Computed values

When F at the O position in monoclinic SnTaO3 in C2, monoclinic (site 4c at 0.15 0.63 0.34, in the growth that favours it most) is calculated with r2SCAN with HSE06 band edges (remark: further charges may be stable; Its formation energy is below zero at every Fermi level, so either the crystal takes up this defect in bulk, or a competing phase that would limit it isn't listed), the formation energy E_f of the defect with charge +1 for a Fermi level at the top of the valence band is -0.63 eV and the formation energy E_f of the defect with charge 0 for a Fermi level at the top of the valence band is -0.57 eV.

We ran r²SCAN on a (010) slab of orthorhombic La2Ag3Ga in Pmm2, orthorhombic (terminated by a half-occupied layer of LaAg2 over LaAgGa) and found that its outward displacement of the outermost La atoms relative to the slab centre is -0.33 angstrom.